First-principles data

crystal  symmetry  theory  elastic Debye temperature θD [K]
Rb₄KI₅  I4/mmm  DFT-PBEsol  113.2
TaNi  P4/nmm  DFT-PBEsol  343.0
Sr₃Au₄Cu₂  C2/m  DFT-PBEsol  179.7
In₃Ga₂PAs₄  Cm  SevenNet-l3i5 (machine-learned potential)  260.4